crystal & system & functional & remark & result \\
\hline
adsorbate-free (010) face of NiSi (Miller indices referred to the Pnma cell with b shortest) & reaction Ru(dmbd)(CO)3 → C9H9O3Ru* + H* (by C-H scission; Ru(dmbd)(CO)3 = tricarbonyl(2,3-dimethylbutadiene)ruthenium), 1.13 nm² cell, gas at 10 Pa & transition-state theory on rev-vdW-DF2//r2SCAN+rVV10 & this method missed its lab check on sticking probabilities; a lower path may exist; a lower, reacted state exists; the slab has a lower form & common logarithm of the rate coefficient for the reverse process (per second) at 250 °C 3.9; log10 of the reaction probability per surface collision at 250 °C -1.7 \\
bare Cu(111) & reaction CH3O3S* → CH3O2S* + O* at a full inhibitor layer of methanesulfonic acid (bound by MeSO3H → CH3SO3* + ½ H2; 5.4 per nm²), 1.48 nm² cell & transition-state theory on optB88-vdW//r2SCAN+rVV10 & r2SCAN+rVV10 missed its lab check on layers' densities and losses; other bonds change too; the products may lie far above their lowest places; with estimated vibrations & common logarithm of the rate coefficient for the reverse process (per second) at 250 °C 5.2 \\
clean a-HfO2 surface & reaction HfCp(NMe2)3 → Hf(C5H5)(NMe2)2* + NMe2* (HfCp(NMe2)3 = (cyclopentadienyl)tris(dimethylamido)hafnium), 1.19 nm² cell, gas at 10 Pa & transition-state theory on ωB97M-V//r2SCAN+rVV10 & r2SCAN+rVV10 missed its lab check on sticking probabilities; one patch of a glass that a learned potential made & common logarithm of the rate coefficient for the reverse process (per second) at 250 °C -0.2; log10 of the reaction probability per surface collision at 250 °C 0.0 \\
amorphous Si3N4 with 4.3 NH2 and 4.3 NH per 100 Å² of surface & reaction [C2H5S2]* + Ru(tmm)(CO)3 → [C2H5S2]Ru(tmm)(CO)2* + CO (Ru(tmm)(CO)3 = tricarbonyl(trimethylenemethane)ruthenium) at a full inhibitor layer of 1,2-ethanedithiol (bound by ethanedithiol + NH2* → C2H5S2* + NH3; 3.4 per nm²), less one molecule per cell,, 1.16 nm² cell, gas at 10 Pa & transition-state theory on r2SCAN+rVV10 & not checked against measurements; an unconfirmed saddle; its edge-sharing tetrahedra may be unusually reactive; one patch of a glass that a learned potential made; the reference layer relaxed to a lower form; the slab has a lower form; with estimated vibrations & common logarithm of the rate coefficient for the reverse process (per second) at 250 °C 4.6; log10 of the reaction probability per surface collision at 250 °C -16.1 \\
clean ruthenium (0001) surface & reaction TiBr4 → TiBr3* + Br* at a full inhibitor layer of aniline (bound by aniline → C6H6N* + ½ H2; 1.9 per nm²), 1.57 nm² cell, gas at 10 Pa & transition-state theory on optB88-vdW//r2SCAN+rVV10 & not checked against measurements; from a constrained structure, not a true saddle; with estimated vibrations & common logarithm of the rate coefficient for the reverse process (per second) at 400 °C 11.7; log10 of the reaction probability per surface collision at 400 °C 0.0 \\
clean (100)-oriented TiN surface & reaction [C3H3N2]* + Ru(tmm)(CO)3 → [C3H3N2]Ru(tmm)(CO)2* + CO (Ru(tmm)(CO)3 = tricarbonyl(trimethylenemethane)ruthenium) at a full inhibitor layer of imidazole (bound by imidazole → C3H3N2* + ½ H2; 3.9 per nm²), 1.78 nm² cell, gas at 10 Pa & transition-state theory on r2SCAN+rVV10 & not checked against measurements; a higher saddle may lie on the way; from a constrained structure, not a true saddle; its electronic state is in doubt; other bonds change too; the top may be a constrained point on the way into the layer; with estimated vibrations & common logarithm of the rate coefficient for the reverse process (per second) at 250 °C 4.8; log10 of the reaction probability per surface collision at 250 °C -15.8 \\
clean molybdenum (110) surface & reaction C6H13S* → C6H13* + S* at a full inhibitor layer of hexanethiol (bound by HexSH → C6H13S* + ½ H2; 5.9 per nm²), 1.54 nm² cell & transition-state theory on rev-vdW-DF2//r2SCAN+rVV10 & r2SCAN+rVV10 missed its lab check on layers' densities and losses; the products may lie far above their lowest places; with estimated vibrations & common logarithm of the rate coefficient for the reverse process (per second) at 250 °C 7.5 \\
clean tungsten (110) surface & reaction [C8H18O3P]* + MoCl5 → Cl* + [C8H18O3P]MoCl4* at a full inhibitor layer of octylphosphonic acid (bound by OctPO3H2 → PC8H18O3* + ½ H2; 5.4 per nm²), less one molecule per cell,, 1.48 nm² cell, gas at 10 Pa & transition-state theory on r2SCAN+rVV10 & not checked against measurements; from a constrained structure, not a true saddle; the reference layer relaxed to a lower form; with estimated vibrations & common logarithm of the rate coefficient for the reverse process (per second) at 400 °C 10.4 \\
a-Al2O3 (7.2 OH/nm²) & reaction [C6H5N]H* + MoO2(acac)2 → [C6H5N]MoO2(acac)* + Hacac (MoO2(acac)2 = bis(acetylacetonato)dioxomolybdenum) at a full inhibitor layer of aniline (bound by aniline + OH* → C6H6N* + H2O; 4.5 per nm²), less one molecule per cell,, 1.11 nm² cell, gas at 10 Pa & transition-state theory on rev-vdW-DF2//r2SCAN+rVV10 & not checked against measurements; one patch of a glass that a learned potential made; the slab has a lower form; with estimated vibrations & common logarithm of the rate coefficient for the reverse process (per second) at 250 °C -0.8; log10 of the reaction probability per surface collision at 250 °C -17.6 \\
amorphous Ta2O5 with 4.7 OH per nm², carrying the product of O-H* + Mo(PhEt)2 → O-Mo(PhEt)(PhEt·H)* & reaction Mo(PhEt)(PhEt·H)* + H2 → MoH(PhEt)* + PhEt·H2, 1.27 nm² cell, gas at 10 Pa & transition-state theory on rev-vdW-DF2//r2SCAN+rVV10 & not checked against measurements; a lower path may exist; a structure isn't fully relaxed; one patch of a glass that a learned potential made; the precursor's own reaction is doubtful; the reference surface isn't in its lowest form; the saddle may be that of another motion; the slab has a lower form; the surface rearranged as it relaxed & common logarithm of the rate coefficient for the reverse process (per second) at 250 °C 11.6; log10 of the reaction probability per surface collision at 250 °C -7.5 \\
clean iridium (111) surface & reaction Ru(tmm)(CO)3 → C7H5O3Ru* + H* (by C-H scission; Ru(tmm)(CO)3 = tricarbonyl(trimethylenemethane)ruthenium) at a full inhibitor layer of (dimethylamino)trimethylsilane (bound by SiMe3(NMe2) → SiC5H14N* + ½ H2; 1.9 per nm²), less one molecule per cell,, 1.59 nm² cell, gas at 10 Pa & transition-state theory on rev-vdW-DF2//r2SCAN+rVV10 & not checked against measurements; other bonds change too; with estimated vibrations & common logarithm of the rate coefficient for the reverse process (per second) at 250 °C 10.2; log10 of the reaction probability per surface collision at 250 °C 0.0 \\
clean (001) surface of C54-type TiSi2 & reaction Hf(NMe2)4 → C8H23HfN4* + H* (by C-H scission; Hf(NMe2)4 = tetrakis(dimethylamido)hafnium) at a full inhibitor layer of bis(dimethylamino)dimethylsilane (bound by SiMe2(NMe2)2 → SiC4H12N* + C2H6N*; 1.3 per nm²), 1.57 nm² cell, gas at 10 Pa & transition-state theory on rev-vdW-DF2//r2SCAN+rVV10 & not checked against measurements; a product has no bond to the surface, and might desorb; the slab has a lower form; with estimated vibrations & common logarithm of the rate coefficient for the reverse process (per second) at 250 °C 12.5 \\
bare cubic TaN(100), distorted & reaction butanal → C4H7O* + H* (by C-H scission, on the surface's metal atoms), 1.54 nm² cell, gas at 10 Pa & transition-state theory on optB88-vdW//r2SCAN+rVV10 & r2SCAN+rVV10 missed its lab check on sticking probabilities; a lower path may exist; a structure isn't fully relaxed; its electronic state is in doubt; the ideal slab's distortion is peculiar to this cell; with estimated vibrations & common logarithm of the rate coefficient for the reverse process (per second) at 250 °C 7.6; log10 of the reaction probability per surface collision at 250 °C 0.0 \\
amorphous SiO2 with 4.1 OH per nm² & reaction O-H* + Mn(iPr-amd)2 → O-Mn(iPr-amd)* + HiPr-amd (Mn(iPr-amd)2 = bis(N,N'-diisopropylacetamidinato)manganese) at a full inhibitor layer of (dimethylamino)trimethylsilane (bound by SiMe3(NMe2) + H* → SiC3H9* + C2H7N; 2.8 per nm²), less one molecule per cell,, 1.45 nm² cell, gas at 10 Pa & transition-state theory on r2SCAN+rVV10 & not checked against measurements; one patch of a glass that a learned potential made; the slab has a lower form; with estimated vibrations & common logarithm of the rate coefficient for the reverse process (per second) at 250 °C 4.7; log10 of the reaction probability per surface collision at 250 °C -7.3 \\
hydroxylated hexagonal La2O3(0001) (10.0 OH/nm²) & reaction Ru(tmm)(CO)3 → RuC7H6O3* (in which the surface's O-H bond parts; Ru(tmm)(CO)3 = tricarbonyl(trimethylenemethane)ruthenium) at a full inhibitor layer of aniline (bound by aniline + OH* → C6H6N* + H2O; 3.3 per nm²), 1.20 nm² cell, gas at 10 Pa & transition-state theory on rev-vdW-DF2//r2SCAN+rVV10 & not checked against measurements; includes a rearrangement of the surface; other bonds change too; the inhibitors move aside, over an unknown barrier; the slab has a lower form; the surface has many forms, and lower ones may exist; with estimated vibrations & common logarithm of the rate coefficient for the reverse process (per second) at 250 °C -2.5 \\